Calculated properties

Q: What does PBEsol give for Na2H2OSe (Pm)?
A: The mean atomic volume is 16 Å3/atom.

Task: estimate the PBEsol+D3(BJ)-ATM result for LiOH (P4/nmm).
Answer: lowest optical phonon frequency at Γ (imaginary shown as negative) 282.9 1/cm, relative permittivity εr (electronic contribution, averaged over directions) 2.424, n_avg (long-wavelength limit, mean over directions) 1.557 and refractive index difference ne − no -0.044
When it is measured, the refractive index is 1.464.

Task: estimate the PBE result for Nb2TiCN2 (P-3m1).
Answer: product of resistivity and electron mean free path along the c direction 6.877 10⁻¹⁶ Ω m²

Task: estimate the RPBE result for GeSc2Se2Te2 (Imm2) (remark: doubtful).
Answer: directionally averaged hole effective mass (harmonic mean) 0.289 m_e

Task: estimate the rev-vdW-DF2 result for Bi4CdTe7 (P-3m1).
Answer: mean atomic volume 34 Å3/atom

Q: What does PBE give for ZnPbSeTe (R3m) (external pressure of 2 GPa)?
A: The mean atomic volume is 26 Å3/atom.

Task: estimate the r2SCAN result for SbTaP2Cl2 (P-6m2) (lattice fixed to that of SbTaAs2Cl2).
Answer: electronic density of states near the Fermi level (within about 0.2 eV) 0.465 states/eV per atom

Q: What does PBEsol give for ZrPbCa2O6 (Fm-3m) (remark: without LO-TO splitting)?
A: The highest optical phonon frequency at Γ is 830 1/cm.